Computed values

1. Ta–O bond cleavage in TaO(OH)<sub>2</sub>-OTaO(OH)<sub>2</sub> (a cluster model of Ta<sub>2</sub>O<sub>5</sub>) by H<sub>2</sub>SO<sub>4</sub> in aqueous solution, explicit solvation by 3 extra waters, 1 molar etchant in preassociated form, bond from metal to entering group formed first: B3LYP-D4/C-PCM (remark: this method missed its lab check; the metal has fewer neighbors than in many solids, so may react far more easily than its film; the metal may hold too few waters; ωB97M-V's barriers on metals are below measured ones; forms with a further bridge, which can be much lower, were left out) ΔG at 25 °C from the lower to the upper of the two points defining the ωB97M-V barrier 60.9 kJ mol⁻¹
2. elementary step hfac* + NH<sub>3</sub>* → H(hfac)* + NH<sub>2</sub>* over Cu(111), Hhfac: hexafluoroacetylacetone (enol), hfac: hexafluoroacetylacetonate: harmonic transition-state theory on rev-vdW-DF2 (remark: this method missed its lab check on barriers) log10 k<sub>b</sub> (s⁻¹ per site, unit coverages) at 300 °C 11.9
3. clean (110)-oriented RuAl surface, Ti atom (bonded to 4 Cl, and to Ru of the surface) of intact adsorbed TiCl4, adsorption density 1.00 nm⁻²: PBEsol ΔSCF on r²SCAN+rVV10 geometries (remark: its lab check passed, but had no case like this; partly dissociated, with a bond stretched by over 18%; its calibration, in a metal, may not carry over; at best metastable, as a reacted form is lower; less sure for a transition metal in a compound) Ti 2p3/2 core-level binding energy relative to E<sub>F</sub> (calibrated against one experimental peak) 454.64 eV
4. amorphous In-Zn mixed oxide with a molar In-to-Zn ratio of 1:5, O atom (bonded to 4 Zn; 2.49 Å from the defect) at interstitial H (charge -1; as H on metal; nearest metals Zn at 1.6 Å, Zn at 1.9 Å, Zn at 2.4 Å, Zn at 2.4 Å and Zn at 2.9 Å): LAK on r²SCAN geometries (remark: such values missed their lab check; a learned potential made the glass; usually not the lowest form at this charge) C_Q(¹⁷O) 0.94 MHz